Calculated properties

When randomly distributed Mo_Ir substitutional defects in iridium (Fm-3m) (5.8 per 100 lattice sites) is calculated with DFT-PBEsol, the density ρ is 21.9 g cm⁻³ and the ΔV/V_0 vs. the defect-free crystal with equal site count (uncertainty ≥ 0.5 percentage points) is 0.3 %.
When (Ba, W)-codoped t-HfO2 (P42/nmc) with dopants on 3.12% and 3.12% of cation sites, respectively (stress-free, one quasi-random Hf30BaWO64 cell) is calculated with r²SCAN+rVV10 (remark: the tetragonal cell is distorted, and is tetragonal only on average), the density ρ is 10.320 g cm⁻³ and the effective polar optical phonon frequency is 225 1/cm.
When randomly distributed Ta_Al substitutional defects in copper dialuminide (I4/mcm) (6.2 per 100 lattice sites, or 9% of the Al sites) is calculated with DFT-PBEsol, the density ρ is 5.58 g cm⁻³ and the ΔV/V_0 vs. the defect-free crystal with equal site count (uncertainty ≥ 0.5 percentage points) is 0.1 %.
When solid Mo(C11H19N2)4 (C11H19N2 has SMILES CC(C)(C)c1cc(C(C)(C)C)[n-]n1) (molecular crystal, space group C2/c, 2 formula units per primitive cell) is calculated with rev-vdW-DF2, the density ρ is 1.192 g cm⁻³ and the unit-cell length along the unique axis is 11.409 Å.
When antisite mixing between the sublattices of scandium monosilicide (Cmcm) (long-range order parameter 0.75, where 1 is ordered and 0 random) is calculated with DFT-PBEsol (remark: the lattice partly rebuilt itself on relaxing; a cell changed shape, which a film might not allow; not fully relaxed), the density ρ is 3.33 g cm⁻³ and the ΔV/V_0 vs. the defect-free crystal with equal site count (uncertainty ≥ 0.5 percentage points) is 3.0 %.
We ran DFT-PBEsol on amorphous Ru30Ta45C25 (melt-quenched) (remark: a learned potential made the glass) and found that its density (ρ) is 14.1 g cm⁻³.
We ran rev-vdW-DF2 on solid Zn(C4H7)2 (C4H7 has SMILES [CH-]=C(C)C) (chain structure, space group P21, 16 formula units per primitive cell) and found that its density ρ is 1.412 g cm⁻³ and its unit-cell length along the unique axis is 9.789 Å.
We ran rev-vdW-DF2 on solid Rh(C9H15O2)3 (C9H15O2 has SMILES CCCCC(C(C)=O)=C(C)[O-]) (molecular crystal, space group P-1, 2 formula units per primitive cell, hypothetical packing copied from the Co analogue) and found that its density ρ is 1.402 g cm⁻³.
We ran DFT-PBEsol on Ti72W18N10 with an amorphous structure (melt-quenched) (remark: a learned potential made the glass) and found that its density (ρ) is 7.47 g cm⁻³.
When non-crystalline Ga2O3 is calculated with r²SCAN+rVV10 (remark: a learned potential made the glass), the density (ρ) is 5.33 g cm⁻³.
We ran DFT-PBEsol on randomly distributed Cu_Ta substitutional defects in tantalum metal (Im-3m) (3.0 per 100 lattice sites) and found that its density ρ is 17.0 g cm⁻³ and its ΔV/V_0 vs. the defect-free crystal with equal site count (uncertainty ≥ 0.5 percentage points) is -0.9 %.
We ran DFT (r2SCAN) on amorphous In-Sn oxide (In:Sn = 5:1) (remark: a learned potential made the glass; this method missed its lab check) and found that its density is 6.92 g/cm³.